First-principles data

When the (1 1 0) facet of MnCo4Ga5 [P4/mmm] (4.0 Å film) is calculated with PBEsol, the total magnetic moment per atom is 0.69 μB/atom.